alpha-CTa2
functional: RPBE
energy of formation: -0.60 eV per atom
measured: formation enthalpy = -51 kcal/mol (298 K)

Co2Al5 [P63/mmc]
functional: RPBE
energy of formation: -0.43 eV per atom
measured: formation enthalpy = -70 kcal/mol, or -0.434 eV/atom (298 K)